Simulation summary

| Formula | Space group | System | Theory | Remark | Computed band-gap energy [eV] | experiment |
|---|---|---|---|---|---|---|
| ZrGeO4 | P-4m2 | on the lattice of ZrTiO4 | GGA-PBEsol | - | 0.8 | - |
| W$_2$Se$_3$Te | #156 | pressurized to 4 GPa | rev-vdW-DF2 | - | 0.6 | - |
| NbWReS$_6$ | - | ultrathin sheet, uniaxial ΔL/L$_0$ = -0.5% along the in-plane direction orthogonal to a shortest lattice vector | HSE06@PBE | doubtful: the step to a band edge, which was taken from another method's bands, may not hold here | 1.9 | - |
| InGa$_2$N$_3$ | #156 | +3% biaxial strain parallel to (0001), zero out-of-plane strain | HSE06@PBE | - | 1.3 | - |
| V$_5$Ge$_3$ | #140 | - | GGA-PBE | - | 0.0 | band gap = 0 eV (metallic, no gap) |
| Sc2O2S | I4/mmm | on the lattice of Sc2O2Se | GGA-PBE | - | 1.6 | - |
| BaSrZr$_2$O$_6$ | #25 | - | LDA | doubtful: the cell's symmetry or starting geometry may have kept it from a lower structure | 3.2 | - |
| Pb2HfSnO6 | Pmm2 | +3.6% biaxial strain in the (001) plane | HSE06@PBE | - | 3.4 | - |
| BaTiO$_3$ | #194 | - | GGA-PBEsol | - | 1.8 | BaTiO3 (tetragonal, P4mm): band gap = 3.2 eV (approximate) |
| WCu$_5$ | #182 | pressurized to 12 GPa | LAK | - | 0.0 | - |
| Mg$_3$ZnSe$_4$ | #156 | - | HSE | - | 3.1 | - |
| Ge$_5$C$_7$ | #156 | -3% (0001) biaxial strain | rVV10 | - | 0.0 | - |
| AgV$_2$Sb$_3$ | #115 | - | GGA-PBEsol | - | 0.0 | - |
| TaZn$_2$ | #227 | uniaxial ε_[111] = +1%, ε$_⊥$ = 0 | r2SCAN+SOC | - | 0.0 | - |
| TiNiSi$_2$ | #123 | +1.5% (010) biaxial strain | rSCAN | - | 0.0 | - |
| Sr$_2$AlBiO$_6$ | #225 | - | HSE | - | 1.3 | - |